Simulation summary

Al3Pt4Ca2Si (P-4m2) | r2SCAN meta-GGA | ε′(633 nm): -12 | imaginary permittivity ε″ at 633 nm: 14
AuPdSc (Cmcm) | r2SCAN meta-GGA | ε′(633 nm): -2.0 | imaginary permittivity ε″ at 633 nm: 10
tetragonal SrCrO3 (P4/mmm) | r²SCAN+U | ε′(633 nm): 4.4 | imaginary permittivity ε″ at 633 nm: 1.7
SnZn3Zr2 (Fmmm) | r2SCAN meta-GGA | ε′(633 nm): 3.9 | imaginary permittivity ε″ at 633 nm: 19
In6YSr (P4/mmm) | r2SCAN meta-GGA | ε′(633 nm): -22 | imaginary permittivity ε″ at 633 nm: 21
AuPdCa2 (P4/mmm) | r2SCAN meta-GGA | ε′(633 nm): -8.7 | imaginary permittivity ε″ at 633 nm: 7.6
InAuRh2Sc4 (R-3m) | r2SCAN meta-GGA | ε′(633 nm): -0.24 | imaginary permittivity ε″ at 633 nm: 6.5
TiAg3S4 (P-43m) | r²SCAN+rVV10 | ε′(633 nm): 4.4 | imaginary permittivity ε″ at 633 nm: 0.95
AgK3Te4 (Immm) | r²SCAN+rVV10 | ε′(633 nm): -1.6 | imaginary permittivity ε″ at 633 nm: 4.6
GaAuRh2 (P4/mmm) | r2SCAN meta-GGA | ε′(633 nm): -1.4 | imaginary permittivity ε″ at 633 nm: 20
RaTeSe2 (Pm) | r²SCAN+rVV10 | ε′(633 nm): 2.1 | imaginary permittivity ε″ at 633 nm: 5.2
Pt2Mo-type Ni2Mo | r2SCAN meta-GGA | ε′(633 nm): 8.7 | imaginary permittivity ε″ at 633 nm: 34
PtScGe (P6_3mc) | r2SCAN meta-GGA | ε′(633 nm): 14 | imaginary permittivity ε″ at 633 nm: 12
RuBiAsO (P4/nmm) | r2SCAN meta-GGA | ε′(633 nm): 12 | imaginary permittivity ε″ at 633 nm: 20
Au8MgGe2 (C2/m) | r2SCAN meta-GGA | ε′(633 nm): -19 | imaginary permittivity ε″ at 633 nm: 20
AmNaO2 (I4_1/amd) | r2SCAN meta-GGA | ε′(633 nm): 2.0 | imaginary permittivity ε″ at 633 nm: 0.08
CrVTi (I4mm) | r2SCAN meta-GGA | ε′(633 nm): 5.9 | imaginary permittivity ε″ at 633 nm: 24
Mg3Ag2Ga4 (C2/m) | r2SCAN meta-GGA | ε′(633 nm): -6.1 | imaginary permittivity ε″ at 633 nm: 32
ZrNbSi (Pnma) | r2SCAN meta-GGA | ε′(633 nm): 3.1 | imaginary permittivity ε″ at 633 nm: 22
CdAgPu (P-6m2) | r2SCAN meta-GGA | ε′(633 nm): -3.1 | imaginary permittivity ε″ at 633 nm: 24
Fe3CuSr4O12 (Im-3m) | r²SCAN+U | ε′(633 nm): 1.9 | imaginary permittivity ε″ at 633 nm: 3.4
Pt2CoCaSi2 (Cmmm) | r2SCAN meta-GGA | ε′(633 nm): -4.0 | imaginary permittivity ε″ at 633 nm: 14
Ca2PdZn3Ge4 (P-4m2) | r2SCAN meta-GGA | ε′(633 nm): 0.39 | imaginary permittivity ε″ at 633 nm: 14
RuCo3 (P-6m2) | r2SCAN meta-GGA | ε′(633 nm): -18 | imaginary permittivity ε″ at 633 nm: 42